TiWO5 (I4mm, No. 107) / r²SCAN / formation energy per atom -2.56 eV/atom
CoRu3AgCd3 (P4mm) / PBE / average volume per atom 16.7 Å³/atom
Ti2CN (R-3m, No. 166), biaxially strained by +3% in the (0001) plane / PET-OMAD-S (machine-learned potential) / strain energy 26.12 meV/atom / mean in-plane normal stress in the tension-positive convention 13.98 GPa
Pb2TiSnO6 (Pmm2, No. 25), biaxially strained by -0.75% in the (001) plane / PBEsol / calculated electronic band gap 2.15 eV
NaCaCoF6 (C2/c) / PBE+U / formation energy per atom -3.09 eV/atom
Ti3Sb (Pm-3n), -3% uniaxial strain along [110] / PBE / mass density 6.226 g/cc / average distance from each atom to its closest neighbor 2.678 Å / distance from titanium to the closest atom in its first coordination shell 2.600 Å / longest Ti bond length in the first coordination shell 3.297 Å / avg. transverse strain ε_T 1.282 %
defect chalcopyrite zinc indium selenide, biaxially strained by -1% in the (001) plane / PBE / lattice constant a 5.751 Å / unit-cell parameter c 11.88 Å / mass density 5.162 g/cc / average distance from each atom to its closest neighbor 2.536 Å / distance from indium to the closest atom in its first coordination shell 2.632 Å / longest In bond length in the first coordination shell 2.638 Å; vs measured: unstrained ZnIn2Se4 (defect chalcopyrite, I-4): a = 5.711, c = 11.42 Å (298 K), density = 5.44 g/cm³
HfZr2O6 (P-3m1) / PBE / average volume per atom 11.1 Å³/atom
ThMg2 (Fd-3m, No. 227) / r²SCAN / bulk modulus 52 GPa
BaSrHfZrO6 (P4/nmm, No. 129), [001]–[110] shear strain: +4.5% / PBEsol / average electron effective mass 0.47 m_0
PbVO3 (P4mm), no spin / PBE+D3(BJ) (remark: doubtful) / total energy referenced to the ferromagnetically initialised calculation -86.61 meV per V atom
GeSi2N4 (Pm, No. 6), uniaxial strain ε = +0.5% along [100] / PBE / average volume per atom 11.3 Å³/atom